Computed values

Q: What does r²SCAN give for hexagonal YIrP [P6_3/mmc, no. 194]?
A: The resistivity–mean free path product along the worst axis is 26.5 ×10⁻¹⁶ Ω m².

Task: estimate the r²SCAN result for TiTaC [P3m1].
Answer: imaginary part of the dielectric constant due to interband transitions at 0.5 eV 15, imaginary part of the dielectric constant due to interband transitions at 0.75 eV 25, imaginary part of the dielectric constant due to interband transitions at 1 eV 25, imaginary part of the dielectric constant due to interband transitions at 1.25 eV 25, imaginary part of the dielectric constant due to interband transitions at 1.5 eV 19 and imaginary part of the dielectric constant due to interband transitions at 2 eV 19